Q: What does r²SCAN+rVV10 give for cubic LuMg (110) grown on cubic ZrRu (110)?
A: The work of separation per unit area is 3.13 J/m², the shortest interatomic distance across the interface is 2.81 Å and the contact potential across the interface is -0.433 eV.

Task: estimate the r²SCAN+rVV10 result for orthorhombic FeP2 (010) grown on rhombohedral Al2O3 (0001).
Answer: work of separation per unit area 0.661 J/m², shortest interatomic distance across the interface 2.45 Å and interface dipole Δ 0.272 eV